DFT results

Compound	Symmetry	Functional	Volume per atom [Å³ per atom]
MnY2AsO8	I-4m2	r2SCAN	13.1